Calculations on defect chalcopyrite CdAl2Se4 (space group I-4) (+1.6% biaxial strain in the (001) plane, other dimensions held) with SevenNet-0+D3(BJ) (machine-learned potential) yield a strain energy per atom of 2.920 meV atom⁻¹ and an average in-plane stress (tensile positive) of 1.112 GPa.